Simulation summary

1. Al3Sc (Pm-3m), free-standing 1.3 nm thick (110) film, 9 atomic layers, both faces Al-terminated, with 4.2 N atoms/nm² adsorbed in an ordered layer on the top face, 300 K, current along [001]: RPBE on rescaled r²SCAN geometries (remark: not checked against measurements) ballistic conductance per width (Fermi level shifted by -0.2 eV) 8.92 G₀/nm, ballistic conductance per width (Fermi level shifted by -0.1 eV) 8.48 G₀/nm, ballistic conductance per width (Fermi level shifted by +0.1 eV) 6.99 G₀/nm, ballistic conductance per width (Fermi level shifted by +0.2 eV) 7.13 G₀/nm
2. wurtzite GaN (P63mc), Li on Ga's site next to S on N's site, charge 0, spin 1/2, about Cs symmetry, nucleus: S with 3 Ga at 2.23 to 2.25 Å and 1 Li at 2.25 Å, part of the defect, 3.19 Å from the atom with the most spin: r²SCAN on HSE06 geometries (remark: the isotropic part lacks core polarization) isotropic ³³S hyperfine coupling a 10.3 MHz, axial ³³S hyperfine coupling b (A∥ = a + 2b) 3.71 MHz
3. amorphous InGaZnO4 surface at a coverage of 6.9 OH per nm², surface Ga atom (bonded to 3 O, and to O of the adsorbate; 0.9 Å below the adsorbate-free surface's top heavy atom) beside the adsorbed product of the step O-H* + O-AlMe(OiPr)* → (O)2Al(OiPr)* + CH4 (earlier: AlMe2(OiPr) monomer binds at O-H and loses Me as CH4), θ = 0.86 nm⁻²: HSE06 ΔSCF on r²SCAN+rVV10 geometries (remark: its lab check passed, but had no case like this; one small patch, and a learned potential made the glass; the surface is metastable, as it has a lower form; the product may have lower forms) core-level Ga 2p3/2 binding-energy shift (relative to the substrate's own line) 1.04 eV
4. tungsten diffusion along the (10-12)[1-210] symmetric tilt grain boundary in hexagonal close-packed ruthenium: RPBE (remark: the same calculation in r2SCAN missed its lab check) activation energy including any defect formation (along [1-210]) 3.62 eV, activation energy including any defect formation (along [10-1-1]) 3.92 eV, activation energy in the easiest direction minus the bulk's -1.28 eV, activation energy in the easiest direction minus the bulk's, plus the segregation energy -1.46 eV